{"formula": "hydroxylated monoclinic ZrO2(-111), with 4.5 bridging OH per nm²", "case": "reaction O-H* + O-Hf(NMe2)3* → (O)2Hf(NMe2)2* + HNMe2 (later ligand exchange; following O-H* + Hf(NMe2)4 → O-Hf(NMe2)3* + HNMe2; the grafted Hf is bonded to two O of the surface), 1.33 nm² cell", "xc": "ωB97M-V//r2SCAN+rVV10", "remark": "not checked against measurements", "reaction energy to separated products at the most favorable site found [eV]": 1.05}
{"formula": "Cl adatom on Mo(110) already carrying 5.3 O atoms/nm²", "case": "lateral cell area: 1.12 nm²", "xc": "rev-vdW-DF2", "closest Cl(ads)–Mo(surf) contact [Å]": 2.50}
{"formula": "amorphous 5:1:3 indium-gallium-zinc oxide", "case": "Zn atom (bonded to 4 O; 3.02 Å from the defect) at interstitial H (charge -1; as a hydroxyl; nearest metals Ga at 2.4 Å, Ga at 2.5 Å, In at 2.6 Å, Zn at 3.0 Å and In at 3.1 Å)", "xc": "HSE06 on r2SCAN geometries", "remark": "such values missed their lab check; a learned potential made the glass; it may ionize in a larger cell; metals trap two of the electrons, and in HSE06 such forms are almost never as stable as charge +1; includes a lasting rearrangement of the glass", "⁶⁷Zn quadrupole coupling constant (C_Q) [MHz]": 34.3}
{"formula": "B at the Rh(111)/TaN(0001) coincidence interface with Ta-terminated WC-type TaN", "case": "solute coverage 1 atom per 1.00 nm², 16:13 coincidence cell, 13.9° rotation, TaN strained 1.5% and 1.5%", "xc": "DFT (PBEsol)", "remark": "the same calculation in r2SCAN missed its lab check; an idealized interface, with no sites tried inside the TaN; the conductor would break within itself first", "solute-induced change in the work of separation per solute atom in the Rice-Wang model, solute on the TaN side after fracture (negative = embrittling) [eV]": 0.52}
{"formula": "amorphous InGaO_x (In/Ga = 1/1)", "case": "O atom (bonded to 1 In and 2 Ga; 3.74 Å from the defect) (the lower in coupling of 2 such) at interstitial H (charge +1; as a hydroxyl; nearest metals Ga at 2.3 Å, Ga at 2.3 Å, Ga at 2.5 Å, Ga at 2.9 Å and In at 3.2 Å)", "xc": "r2SCAN meta-GGA", "remark": "such values missed their lab check; a learned potential made the glass", "oxygen-17 quadrupolar coupling C_Q [MHz]": 5.31, "electric field gradient asymmetry parameter": 0.44}
{"formula": "gas-phase reaction CH3N(CH3)CH2CHCH2 → CH3N(CH3)CHCHCH2 + H", "xc": "a collision-limit estimate on ωB97M-V//PBE0-D3(BJ) with Lindemann falloff", "remark": "not checked against measurements", "common logarithm of an upper bound to k in s⁻¹ at 300 °C, N₂ bath gas at 100 Pa": -12.5}
{"formula": "amorphous HfSiO4", "case": "one Ar atom, at one cell's lowest site, centred 3.01 Å from the nearest atom of the undisturbed glass, closest contact Ar to O 3.07 Å", "xc": "PBE0-D3(BJ) on r2SCAN+rVV10 geometries", "remark": "not checked against measurements; a learned potential made the glass", "energy of solution from the gas phase (negative if energetically favourable) [eV]": -0.19}
{"formula": "N dangling bond bonded to two Si, close to the interface of Si₃N₄ on (001) Si", "case": "at a depth of 0.7 Å in the Si from interface 1", "xc": "TASK", "remark": "one site in one model; shallow levels aren't counted", "thermodynamically stable charge state across the entire band gap of Si [e]": -1}
{"formula": "pyrite-type RhSe2", "sg": "Pa-3", "case": "r2SCAN structure", "xc": "HSE06 + Boltzmann transport with a constant mean free path", "remark": "the same calculation in r2SCAN missed its lab check", "effective carrier density derived from the magnitude of the averaged Hall coefficient at 295 K [×10²² cm⁻³]": 2.69, "μH/λ at 295 K (mean free path λ in nm) [cm²/(V s)]": 1.93}
{"formula": "(0001) surface of α-quartz (SiO₂) with 9.7 geminal silanol groups per nm²", "case": "N atom (in C12H33HfN4; bonded to 2 C and Hf; one of 3 alike) of reacted Hf(NEtMe)4 (turned into C12H33HfN4 (with H from the slab, on O)), adsorbate coverage of 0.70 per nm²", "xc": "r2SCAN ΔSCF on r2SCAN+rVV10 geometries", "remark": "its lab check passed, but had no case like this; other products may be lower", "N 1s BE (vs. E_vac of the adsorbate-free surface, one-point calibration to experiment) [eV]": 402.67}
{"formula": "amorphous In-Ga-Zn oxide (In:Ga:Zn = 1:1:4)", "case": "In atom (bonded to 6 O at 2.03 to 2.33 Å), defect-free, quenched sample 3", "xc": "HSE06 on r2SCAN geometries", "remark": "such values missed their lab check, which had only other elements; a learned potential made the glass", "¹¹⁵In quadrupolar coupling constant C_Q [MHz]": -326}
{"formula": "bare W(110) surface", "case": "reaction MoO2Cl2 → MoO2Cl* + Cl* at a full inhibitor layer of trimethoxy(propyl)silane (bound by Si(nPr)(OMe)3 → SiC5H13O2* + CH2O* + ½ H2; 2.0 per nm²), less one molecule per cell,, lateral cell area 1.48 nm², under 10 Pa of gas", "xc": "transition-state theory on r2SCAN+rVV10", "remark": "not checked against measurements; a higher saddle may lie on the way; from a constrained structure, not a true saddle; the reference layer relaxed to a lower form; with estimated vibrations", "log10 of the backward rate constant (s⁻¹) at 400 °C": 10.0, "log10 of the reactive uptake coefficient at 400 °C": 0.0}
{"formula": "O-atom loss on electron ionization of gaseous Nb(O)H₃ (products: NbH₃⁺ + O + 2 e⁻)", "xc": "CCSD(T)//ωB97X-D3(BJ)", "remark": "not checked against measurements; some of this molecule's thresholds have a large triples correction", "Eth (thermochemical, 0 K) [eV]": 16.17}
{"formula": "gas-phase reaction e + V(OH)₂ → OH⁺ + V(OH) + 2e", "xc": "ωB97M-V//ωB97X-D3(BJ)", "remark": "not checked against measurements", "Eth (thermochemical, 0 K) [eV]": 18.11}
{"formula": "Si-O bond breaking by H₃PO₄(aq) plus H₃O⁺(aq) in SiO₂ modeled as a Si(OH)₃-OSi(OH)₃ cluster", "case": "3 extra explicit H2O, [preassociated etchant] = 1 M, associative mechanism", "xc": "PBE0-D3(BJ)/SMD//B3LYP-D4", "remark": "this method missed its lab check", "Gibbs free energy of the reactant complex relative to the separated reactants at 25 °C [kJ mol⁻¹]": 4.7, "G(TS1) − G(separated reactants) for Si–O bond formation with H transfer at 25 °C [kJ mol⁻¹]": 53.0, "free energy of the adduct intermediate relative to the isolated reactants at 25 °C [kJ mol⁻¹]": 26.8, "G(TS2) − ΣG(isolated reactants) for Si–O bond breaking with 2 H transfers at 25 °C [kJ mol⁻¹]": 55.6, "relative free energy of the product complex (PC) at 25 °C, with the sum of the isolated reactants set to zero [kJ mol⁻¹]": 16.1}
{"formula": "Pt cluster with 2 atoms on a free-standing MoS₂ single layer containing V_S at one in 16 top S sites", "case": "lowest-energy structure found, unreacted with the surface", "xc": "DFT (PBEsol)", "remark": "the same calculation in r2SCAN+rVV10 missed its lab check; a much lower form may have been missed; the flat form isn't level", "ΔE per atom relative to bulk metal [eV]": 1.45}
{"formula": "h-BN", "sg": "P63/mmc", "case": "vacancy of N, at the measured lattice, charge 0, spin 1/2, about Cs symmetry, nucleus: B with 2 N at 1.44 Å, with the most spin", "xc": "HSE06 hybrid DFT", "remark": "in a test radical the isotropic part was over 25% off the all-electron value", "A(¹¹B) principal value (smallest in magnitude) [MHz]": 251, "intermediate-magnitude principal value of the ¹¹B hyperfine tensor [MHz]": 251, "largest-magnitude principal value of the ¹¹B hyperfine tensor [MHz]": 311, "core-polarization contribution to the ¹¹B isotropic hyperfine coupling constant [MHz]": -19.4}
{"formula": "bare Co(0001) surface", "case": "reaction Ru(EtCp)(NC4H4) → Ru(EtCp)* + NC4H4* (Ru(EtCp)(NC4H4) = (ethylcyclopentadienyl)(pyrrolyl)ruthenium), slab cell with a surface area of 0.84 nm²", "xc": "optB88-vdW//r2SCAN+rVV10", "remark": "r2SCAN+rVV10 missed its lab check on barriers; crowded by its periodic images; from a constrained structure, not a true saddle; the adsorbed molecule has a nearly broken bond", "Ea from the adsorbed state [eV]": 0.90}
{"formula": "amorphous 2:1:2 indium-gallium-zinc oxide", "case": "O atom (neighbours In at 2.03 Å (which has 4 O), In at 2.12 Å (5 O), In at 2.25 Å (5 O), In at 2.30 Å (6 O); 1.85 Å from the defect) at an O vacancy (charge +2; the missing O was bonded to 2 In and 1 Zn; nearest metals In at 2.3 Å, In at 2.4 Å, Zn at 2.8 Å, In at 2.8 Å and In at 3.1 Å), broadening width 1 eV, energies corrected to reproduce the experimental peak in ZnO", "xc": "LAK with a full core hole on r2SCAN geometries", "remark": "such values missed their lab check; a learned potential made the glass", "onset energy of the oxygen K-edge NEXAFS spectrum at the 0.25 Mb level [eV]": 531.68, "O K-edge XAS centroid (528–548 eV) [eV]": 538.44, "O K-edge NEXAFS peak position (1st of 3) [eV]": 533.1, "hν at the 2nd of 3 O K-edge absorption maxima [eV]": 539.3, "oxygen K-edge NEXAFS peak position (3rd peak out of 3) [eV]": 542.0}
{"formula": "Ni2Al3", "sg": "P-3m1", "case": "Cl at the Al position, the 1a Al site", "xc": "r2SCAN meta-GGA", "remark": "not checked against measurements", "formation energy relative to the most stable Cl site in the extreme Ni-rich limit, where a native defect has zero formation energy [eV]": 0.68, "formation energy relative to the most stable Cl site in the extreme Al-rich limit, where a native defect has zero formation energy [eV]": 2.31, "relative formation energy of Cl (most stable site = 0) at chemical potentials midway between the two limits [eV]": 1.49}
{"formula": "4H-SiC", "sg": "P63mc", "case": "Co on Si's site, 4H polytype, charge 0, spin 1/2, on the hexagonal site of Si, about Cs symmetry, nucleus: C with 4 Si at 1.87 to 1.89 Å, 4.76 Å from the atom with the most spin", "xc": "r2SCAN on HSE06 geometries", "remark": "may be spin-contaminated", "local spin population from Voronoi analysis [electrons]": 0.010}
{"formula": "*RuF₅ + *AlCl₃ → *AlCl₃F + *RuF₄ on Al-terminated RuAl(100)", "xc": "harmonic transition-state theory on rev-vdW-DF2", "remark": "this method missed its lab check on barriers", "log10 of the forward rate constant in s⁻¹ at 200 °C, per site at unit coverages": 6.7, "log10 of the forward rate constant in s⁻¹ at 300 °C, per site at unit coverages": 7.8, "log10 of the forward rate constant in s⁻¹ at 400 °C, per site at unit coverages": 8.7, "log10 of the reverse rate constant in s⁻¹ at 300 °C, per site at unit coverages": -10.8}
{"formula": "Mg-doped wurtzite BeO with Mg on 41.7% of cation sites", "case": "unstressed single-domain crystal, disorder represented by a single Be₂₈Mg₂₀O₄₈ quasirandom cell", "xc": "DFT (PBEsol)", "remark": "not checked against measurements", "elastic stiffness constant C11 [GPa]": 230, "elastic stiffness constant C12 [GPa]": 106, "elastic stiffness constant C13 [GPa]": 112, "elastic stiffness constant C33 [GPa]": 211, "elastic stiffness constant C44 [GPa]": 80}
{"formula": "gaseous PtBr4⁻", "case": "doublet, anion of: platinum tetrabromide", "xc": "ωB97X-D3(BJ)", "zero-point vibrational energy (ZPVE) [eV]": 0.088, "lowest vibrational frequency in the harmonic approximation [cm⁻¹]": 13, "harmonic wavenumber of the highest-frequency mode [cm⁻¹]": 278}